Computed values

HSE06 run on CaAgCoF₆ in Cc finished: max abs(m) in Co atomic spheres = 3.20 μ_B, max abs(m) in F atomic spheres = 0.11 μ_B